ScMg2Sb (P4/mmm)
functional: HSE06
mean density of states in a window of roughly ±0.2 eV centred on E_F: 0.545 states/eV per atom
average band velocity magnitude at E_F: 5.452 10⁵ m/s

Cd4Se3Te (Pmmm, orthorhombic)
functional: PBEsol
mean density of states in a window of roughly ±0.2 eV centred on E_F: 0.285 states/eV per atom